Calculated properties

* short-circuited Mo(110)/Hf0.5Zr0.5O2(001)/Mo(110) capacitor with a polar Pca2_1 film, 8 cation planes thick, ordered alloy, bcc Mo strained to fit the film, single domain, polarization counted from cubic fluorite, with Si in place of all the outermost cations at its top interface, polarized away from the top interface: PBEsol on r2SCAN+rVV10 geometries (remark: not checked against measurements) top-interface CBO shift from the stoichiometric-interface value 0.12 eV
* short-circuited Ru(0001)/Hf0.5Zr0.5O2(111)/Ru(0001) capacitor with a polar Pca2_1 film, 6 cation planes thick, ordered alloy, hcp Ru strained to fit the film, abrupt single-domain model, polarization counted from cubic fluorite, with Sn in place of all the outermost cations at its top interface, polarized toward the top interface: RPBE on r2SCAN+rVV10 geometries (remark: not checked against measurements) top-interface CBO shift from the stoichiometric-interface value 0.15 eV
* zero-bias junction of FE HfO2(001) (Pca2_1) with Ti-terminated TiN(111) on both sides, 8 cation planes thick, rock-salt TiN strained to fit the film, abrupt single-domain model, polarization counted from cubic fluorite, with 1 O added for each outermost cation at its top interface, polarized toward the top interface: RPBE on r2SCAN+rVV10 geometries (remark: not checked against measurements) top-interface CBO shift from the stoichiometric-interface value -0.38 eV
* a shorted capacitor of polar (Pca21) Hf0.5Zr0.5O2 (001) between Si-ended CoSi2(001) electrodes, 8 cation planes thick, ordered alloy, fluorite-type CoSi2 strained to fit the film, abrupt single-domain model, polarization counted from cubic fluorite, with 1/2 O added and 1/2 H added for each outermost cation at its top interface, polarized away from the top interface: TASK on r2SCAN+rVV10 geometries (remark: not checked against measurements; the electrode is strained by up to 5.1%; an electrode reconstructed) top-interface CBO shift from the stoichiometric-interface value 1.02 eV
* wurtzite-phase Al0.67Sc0.33N(0001) layer between two platinum (111) contacts held at the same potential, 8 cation planes thick, ordered alloy with zigzag chains of the rarer cation, fcc Pt strained to fit the film, single domain, with 1/3 F added for each outermost cation at its top interface, polarized toward the top interface: RPBE on r2SCAN+rVV10 geometries (remark: not checked against measurements) top-interface CBO shift from the stoichiometric-interface value -1.19 eV
* short-circuited Mo(110)/HfO2(001)/Mo(110) capacitor with a polar Pca2_1 film, 8 cation planes thick, bcc Mo strained to fit the film, abrupt single-domain model, polarization counted from cubic fluorite, with 1/2 O removed and 1/2 N added for each outermost cation at its top interface, polarized away from the top interface: TASK on r2SCAN+rVV10 geometries (remark: not checked against measurements) top-interface CBO shift from the stoichiometric-interface value 0.17 eV
* zero-bias junction of FE Hf0.5Zr0.5O2(001) (Pca2_1) with Ti-terminated TiN(111) on both sides, 8 cation planes thick, ordered alloy, rock-salt TiN strained to fit the film, abrupt single-domain model, polarization counted from cubic fluorite, with 1 O added for each outermost cation at its top interface, polarized toward the top interface: RPBE on r2SCAN+rVV10 geometries (remark: not checked against measurements; a band edge is near the Fermi level in r2SCAN+rVV10, so carriers may spill into the film; electrons in the film probably pin an interface's barrier; the reference film became distorted at an interface) top-interface CBO shift from the stoichiometric-interface value -0.05 eV
* a shorted capacitor of polar (Pca21) Hf0.5Zr0.5O2 (111) between Pt(111) electrodes, 6 cation planes thick, ordered alloy, fcc Pt strained to fit the film, abrupt single-domain model, polarization counted from cubic fluorite, with La in place of all the outermost cations and 1/2 O removed for each outermost cation at its top interface, polarized toward the top interface: r2SCAN+rVV10 (remark: not checked against measurements; an electrode reconstructed; an electrode reconstructed in the reference capacitor) top-interface CBO shift from the stoichiometric-interface value 0.56 eV